First-principles data

formula  symmetry  system  theory  atomic volume [Å3/atom]
Fe$_{3}$PtNi$_{4}$  C2/m  -1.5% biaxial strain in the (010) plane  PBEsol  11.3